First-principles data

We ran PBEsol ΔSCF on r2SCAN+rVV10 geometries on an Al atom (in C2H6Al; bonded to 2 C, and to 2 O of the surface) of the adsorbed product of the step O-SiMe3* + Al2Me6 → O-Al2Me5* + SiMe4 (earlier: SiMe3(NMe2) binds at O-H and loses NMe2 as HNMe2) on surface-hydroxylated (0001) α-Al2O3 (areal density of bridging OH = 15.3 nm⁻²) (coverage 0.73 per nm²) (remark: not checked against measurements; the product may have lower forms) and found that its core-level Al 2p3/2 binding-energy shift (relative to Al bonded to 4 C in gaseous Al2Me6) is -1.59 eV. When a surface Al atom (bonded to 6 Ru and 3 Al, and to In of the adsorbate; 0.2 Å below the adsorbate-free surface's top heavy atom) beside intact adsorbed InMe3 on bare RuAl(110) (coverage 1.00 per nm²) is calculated with r2SCAN ΔSCF on r2SCAN+rVV10 geometries (remark: its lab check passed, but had no case like this; at best metastable, as a reacted form is lower), the ΔBE(Al 2p3/2) vs. the substrate peak is -0.07 eV, the ΔBE_initial(Al 2p3/2) vs. substrate peak is 0.10 eV and the final-state contribution to the Al 2p3/2 core-level shift relative to the substrate peak is -0.17 eV. When a surface Al atom (bonded to 3 N, and to Cl of the adsorbate; 0.1 Å below the adsorbate-free surface's top heavy atom; one of 2 alike) beside intact adsorbed SiH2Cl2 on clean AlN(10-10) slab (coverage 1.08 per nm²) is calculated with PBEsol ΔSCF on r2SCAN+rVV10 geometries (remark: its lab check passed, but had no case like this; at best metastable, as a reacted form is lower), the ΔBE(Al 2p3/2) vs. the substrate peak is 0.69 eV. When a surface Al atom (bonded to 6 Ni and 3 Al, and to S of the adsorbate; 0.1 Å above the adsorbate-free surface's top heavy atom) beside intact adsorbed COS on clean NiAl(110) slab (coverage 1.08 per nm²) is calculated with PBEsol ΔSCF on r2SCAN+rVV10 geometries (remark: its lab check passed, but had no case like this; at best metastable, as a reacted form is lower), the ΔBE(Al 2p3/2) vs. the substrate peak is 0.25 eV.